r2SCAN meta-GGA predicts that a Pb dopant on an Al site in Ti₅Al₂C₃ MAX phase (16.7% Pb) has a lattice constant a of 3.084 Å, a unit cell dimension c of 48.65 Å, a mean dopant–neighbour distance over the 12 closest atoms of 3.014 Å and a relative variation of the volume per atom of 1.443 %.
DFT (PBEsol) gives baddeleyite-type NbNO (space group P2₁/c) a separation of the closest pair of atoms of 1.986 Å.
r2SCAN meta-GGA predicts that a Bi dopant on a Mo site (site 3 of 4) in Mo₄Se₃Te₅ (space group Pm) (1 in 8) has a D(E) averaged from about 0.4 eV below to about 0.4 eV above E_F of 0.398 states/eV per atom.
DFT-LDA gives a ScAlSb₂(112̄0) slab (space group R3m) (8.9 Å film) (remark: doubtful: it includes the strain energy of another functional's geometry) a specific surface energy of 0.46 J/m^2.
rev-vdW-DF2 predicts that a sheet of CoCl2 (space group P-3m1) (2 layers) has a cleaving energy of 0.25 J/m^2.
DFT (PBE) predicts that a Nb dopant on a Mo site in a sheet of ZrMo₂O₈ (zirconium(IV) molybdate) (25% Nb) has a vertical distance between the top and bottom atoms of 7.178 Å, a mean dopant–neighbour distance over the 4 closest atoms of 1.855 Å and a per-atom area change ΔA/A_0 of 0.560 %.
r2SCAN meta-GGA gives the (11-20) surface of SnGeSi (space group P3m1) (4.2 Å film, hydrogen-capped) an ionisation energy of 5.09 eV.
WC gives a C dopant on a N site (next to 1 Al and 5 Sc) in Sc₃AlN₄ (space group I4/mmm) (1 in 16) (remark: doubtful: it includes the strain energy of another functional's geometry) a ΔE_sub of 4.47 eV.
r2SCAN meta-GGA gives AlIn₃N₄ (space group P6₃mc) an energy of mixing ΔE_mix (reference states: InN and AlN, both in space group P63mc) of 26.12 meV/atom.
DFT (PBEsol) gives TiN (space group I4/mmm) (under -1% of biaxial strain in the (001) plane) a D(E) averaged from about 0.4 eV below to about 0.4 eV above E_F of 0.384 states/eV per atom.
AM05 predicts that an In dopant on a Cd site in CdGa₂GeN₄ (space group I4̄) (under +1.5% of biaxial strain in the (001) plane, 1 in 4) (remark: doubtful: it includes the strain energy of another functional's geometry) has a ΔE_sub of 0.55 eV.
PBE+D3(BJ) predicts that a chalcopyrite silver gallium disulfide(1 1 0) slab (8.0 Å film) (remark: doubtful: it includes the strain energy of another functional's geometry) has a specific surface energy of 0.59 J/m^2.